compound	system	functional	remark	result
pristine CoSi2(111) terminated by a complete Si–Co–Si triple layer	surface Co atom (bonded to 7 Si, and to Hf of the adsorbate; 0.5 Å below the adsorbate-free surface's top heavy atom) beside intact adsorbed HfI4, coverage 0.91 per nm²	PBEsol ΔSCF on r2SCAN+rVV10 geometries	its lab check passed, but had no case like this; at best metastable, as a reacted form is lower	Co 2p3/2 core-level shift with respect to the substrate line 0.17 eV
bare Co(0001)	surface Co atom (bonded to 9 Co, and to C of the adsorbate; 0.4 Å above the adsorbate-free surface's top heavy atom) beside intact adsorbed 1,3-dimethylimidazol-2-ylidene, coverage 1.19 per nm²	PBEsol ΔSCF on r2SCAN+rVV10 geometries	its lab check passed, but had no case like this; about the mean of a spin-split line	Co 2p3/2 core-level shift with respect to the substrate line -0.04 eV
fluorinated monoclinic HfO2(-111), with 18.3 F per nm²	Co atom (bonded to 7 C) of intact adsorbed CoCp(CO)2, coverage 0.76 per nm²	HSE06 ΔSCF on r2SCAN+rVV10 geometries	not checked against measurements; the surface is metastable, as it has a lower form; a bond of the surface opens; less sure for a transition metal in a compound	Co 2p3/2 binding energy shift with respect to Co bonded to 7 C in gas-phase CoCp(CO)2 0.43 eV
bare RuAl(110)	Co atom (bonded to 5 C, and to 2 Al and 2 Ru of the surface) of intact adsorbed CoCp2, coverage 1.00 per nm²	r2SCAN ΔSCF on r2SCAN+rVV10 geometries	not checked against measurements; partly dissociated, with a bond stretched by over 18%; may be in another magnetic state; at best metastable, as a reacted form is lower; less sure for a transition metal in a compound	core-level Co 2p3/2 binding-energy shift (relative to Co bonded to 7 C in gaseous CoCp(CO)2, after adding the adsorbate-free surface's work function) -3.84 eV; initial-state part of the Co 2p3/2 shift (relative to Co bonded to 7 C in gaseous CoCp(CO)2, after adding the adsorbate-free surface's work function) -0.49 eV; final-state (screening) part of the Co 2p3/2 shift (relative to Co bonded to 7 C in gaseous CoCp(CO)2, after adding the adsorbate-free surface's work function) -3.35 eV
bare TiN(100)	Co atom (in C11H10Co2O5; bonded to 5 C and Co, and to Ti of the surface) of the adsorbed product of the step CCTBA → CO* + C11H10Co2O5* (CCTBA dissociates at its Co-C bond), coverage 0.86 per nm²	RPBE ΔSCF on r2SCAN+rVV10 geometries	not checked against measurements; the product may have lower forms; less sure for a transition metal in a compound	core-level Co 2p3/2 binding-energy shift (relative to Co bonded to 5 C and Co in gaseous CCTBA, after adding the adsorbate-free surface's work function) -4.08 eV
bare (0001) face of beta-Si3N4	Co atom (bonded to 4 C and Co) of intact adsorbed dicobalt hexacarbonyl tert-butylacetylene, coverage 0.67 per nm²	PBEsol ΔSCF on r2SCAN+rVV10 geometries	not checked against measurements; the surface is metastable, as it has a lower form; partly dissociated, with a bond stretched by over 18%; at best metastable, as a reacted form is lower; a bond of the surface opens; less sure for a transition metal in a compound	core-level Co 2p3/2 binding-energy shift (relative to Co bonded to 5 C and Co in gaseous CCTBA) -0.89 eV